When subsurface interstitial O under the Si-terminated CoSi2(111) surface (the most weakly bound atom of an adsorbed layer of 4.0 O atoms/nm² (2 per cell), with the others left on the surface, most stable site up to 2.58 Å deep) is calculated with RPBE on rescaled rev-vdW-DF2 geometries (remark: the same calculation in rev-vdW-DF2 missed its lab check on pure metals; the thin clean slab is slightly more stable with its upper planes slid), the energy relative to O on the surface is 1.59 eV.

When subsurface O interstitial in Rh(100) (adsorbate density 10.4 O nm⁻² (6/cell), lowest-energy subsurface position of the weakest-bound atom for depths down to 2.15 Å, remaining adsorbates on the surface) is calculated with BEEF-vdW on rescaled rev-vdW-DF2 geometries (remark: the same calculation in rev-vdW-DF2 missed its lab check on pure metals; the layer reconstructs the surface, and other reconstructions may be lower), the energy relative to O on the surface is 0.68 eV.

We ran r2SCAN+rVV10 on rescaled rev-vdW-DF2 geometries on subsurface O_i beneath Ni/Si-terminated NiSi(111) (axes b < a < c, the most weakly bound atom of an adsorbed layer of 10.4 O atoms/nm² (8 per cell), with the others left on the surface, most stable site up to 2.15 Å deep) (remark: the same calculation in rev-vdW-DF2 missed its lab check on pure metals; the layer reconstructs the surface, and other reconstructions may be lower; metastable, as a structure with another adatom moved lies lower) and found that its energy relative to O on the surface is 0.63 eV.

We ran rev-vdW-DF2 on subsurface interstitial O under the Ru/Si-terminated CsCl-type RuSi(110) surface (weakest-bound of 4 O_ads per cell (5.5 nm⁻²) taken to its lowest-energy site with depth between 2.15 and 4.3 Å, the rest remaining O_ads) (remark: this method missed its lab check on pure metals; the layer reconstructs the surface, and other reconstructions may be lower) and found that its energy relative to O on the surface is 3.30 eV.

We ran BEEF-vdW on rescaled rev-vdW-DF2 geometries on an interstitial O atom beneath the TaSi2(10-12) surface with Si termination (weakest-bound of 5 O_ads per cell (4.9 nm⁻²) taken to its lowest-energy site with depth between 2.15 and 4.3 Å, the rest remaining O_ads) (remark: the same calculation in rev-vdW-DF2 missed its lab check on pure metals) and found that its energy relative to O on the surface is 3.14 eV.

When subsurface O interstitial at the Al-terminated θ-CuAl2(001) surface (weakest-bound of 4 O_ads per cell (5.5 nm⁻²) taken to its lowest-energy site with depth between 2.15 and 4.3 Å, the rest remaining O_ads) is calculated with BEEF-vdW on rescaled rev-vdW-DF2 geometries (remark: the same calculation in rev-vdW-DF2 missed its lab check on pure metals), the energy relative to O on the surface is 1.15 eV.

When subsurface O_i beneath Al/Rh-terminated RhAl(110) (weakest-bound of 4 O_ads per cell (5.3 nm⁻²) taken to its lowest-energy site with depth between 2.15 and 4.3 Å, the rest remaining O_ads) is calculated with BEEF-vdW on rescaled rev-vdW-DF2 geometries (remark: the same calculation in rev-vdW-DF2 missed its lab check on pure metals), the energy relative to O on the surface is 3.50 eV.

When subsurface interstitial O under the Al-terminated γ-TiAl(110) surface (indices of the four-atom cell, the most weakly bound atom of an adsorbed layer of 4.4 O atoms/nm² (3 per cell), with the others left on the surface, most stable site 2.15 to 5 Å deep) is calculated with RPBE on rescaled rev-vdW-DF2 geometries (remark: the same calculation in rev-vdW-DF2 missed its lab check on pure metals), the energy relative to O on the surface is 0.83 eV.

We ran r2SCAN+rVV10 on rescaled rev-vdW-DF2 geometries on an interstitial O atom beneath the Al3Ti(110) surface with Al termination (adsorbate density 10.0 O nm⁻² (7/cell), lowest-energy subsurface position of the weakest-bound atom for depths down to 2.15 Å, remaining adsorbates on the surface) (remark: the same calculation in rev-vdW-DF2 missed its lab check on pure metals; the layer reconstructs the surface, and other reconstructions may be lower; metastable, as a structure with another adatom moved lies lower; reference state: metastable, as a structure with one of the layer's atoms under the surface lies lower) and found that its energy relative to O on the surface is 0.08 eV.

We ran r2SCAN+rVV10 on rescaled rev-vdW-DF2 geometries on subsurface interstitial O under the Si-terminated NbSi2(10-12) surface (the most weakly bound atom of an adsorbed layer of 4.9 O atoms/nm² (5 per cell), with the others left on the surface, most stable site 2.15 to 4.3 Å deep) (remark: the same calculation in rev-vdW-DF2 missed its lab check on pure metals) and found that its energy relative to O on the surface is 3.21 eV.

When an interstitial O atom beneath the Al3Ta(110) surface with Al termination (weakest-bound of 3 O_ads per cell (4.3 nm⁻²) taken to its lowest-energy site with depth between 2.15 and 5 Å, the rest remaining O_ads) is calculated with r2SCAN+rVV10 on rescaled rev-vdW-DF2 geometries (remark: the same calculation in rev-vdW-DF2 missed its lab check on pure metals), the energy relative to O on the surface is 2.84 eV.

When an interstitial O atom beneath the NiSi2(111) surface with Si termination (weakest-bound of 3 O_ads per cell (5.9 nm⁻²) taken to its lowest-energy site with depth between 2.58 and 5.16 Å, the rest remaining O_ads) is calculated with r2SCAN+rVV10 on rescaled rev-vdW-DF2 geometries (remark: the same calculation in rev-vdW-DF2 missed its lab check on pure metals; the layer reconstructs the surface, and other reconstructions may be lower; reference state: metastable, as a structure with a displaced host atom lies lower), the energy relative to O on the surface is 1.98 eV.